Crystal & System & Theory & Remark & Monolayer thickness (from the uncoated surface's top atom to the molecules', not counting H) [Å] \\
\hline
bare (1-102)-oriented α-Al2O3 substrate & ordered monolayer of the thiol C10H5F17S (R-SH → RS* + H*, R = 1H,1H,2H,2H-perfluorodecyl, H* on a surface anion), packing density 2.05 molecules/nm², 1 per supercell & rev-vdW-DF2 & this kind of calculation missed its lab check & 9.1 \\
clean Pt(111) & ordered monolayer of the phosphonic acid C4H11O3P (R-PO(OH)2 → RPO3H* + ½ H2, R = butyl), packing density 5 molecules/nm², 1 per supercell & rev-vdW-DF2 & this kind of calculation missed its lab check; includes a rearrangement of the surface & 7.5 \\
H–Si(111) (one H on each surface Si) & ordered monolayer of the alkene C9H10 (Si-H* + R-CH=CH2 → Si-CH2CH2R*, R = benzyl), packing density 5.21 molecules/nm², 2 per supercell & rev-vdW-DF2 & this kind of calculation missed its lab check & 8.1 \\
bare (100) surface of TiC & ordered monolayer of the phosphonic acid C8H19O3P (R-PO(OH)2 → RPO3H* + ½ H2, R = octyl), packing density 3.57 molecules/nm², 1 per supercell & rev-vdW-DF2 & this kind of calculation missed its lab check & 9.4 \\